DFT results

With DD-PBE0 on HSE06 geometries, we obtain for a complex of nitrogen incorporated on the oxygen sublattice and fluorine incorporated on the oxygen sublattice in ZrHfO4 (space group Pc) (polar orthorhombic phase, Hf and Zr in alternate (001) planes, charge -1, spin 1/2, on the O site with 1 Hf and 2 Zr at a mean 2.11 Å and the O site with 2 Hf and 2 Zr at a mean 2.19 Å, about C1 symmetry, nucleus: Zr with 6 O at 2.11 to 2.41 Å and 1 F at 2.17 Å, with the most spin) (remark: hardly checked against measurements for such a metal; the orbital term is left out, and may be large; the isotropic part lacks core polarization) a b(⁹¹Zr) (axial hf coupling, A∥ = a + 2b) of -12.7 MHz.
Calculations on a complex of hafnium incorporated on the zirconium sublattice and carbon incorporated on the oxygen sublattice in baddeleyite (ZrO2) (charge -1, spin 1/2, on the O site with 4 Zr at a mean 2.21 Å, about C1 symmetry, nucleus: Zr with 6 O at 2.05 to 2.31 Å and 1 C at 2.27 Å, 2.27 Å from the atom with the most spin) with HSE06 (remark: this charge is never the stable one; the isotropic part lacks core polarization) yield a b(⁹¹Zr) (axial hf coupling, A∥ = a + 2b) of -18.8 MHz.